[LDA] CoNi2Al3 [P-3m1], (10-10) surface, 10.5 Å film (remark: doubtful: it includes the strain energy of another functional's geometry): surface energy γ = 2.4 J m⁻²